Computed values

* ZnH2O2, 2D sheet: DFT-r2SCAN electron effective mass m* 0.56 mₑ